Computed values

| crystal | space group | theory | average volume per atom [Å³ per atom] |
|---|---|---|---|
| Ca3SnTe4 | #166 | r2SCANh | 32.6 |